near-interfacial oxygen vacancy in the Al2O3/GaN(0001) system, GaN(0001)/a-Al2O3, Ga face, interface 1, distance 4.8 Å into a-Al2O3 | HSE06 (remark: one site in one model; a metastable level; this method missed its lab check) | transition level above valence band of GaN (+1/0) 1.58 eV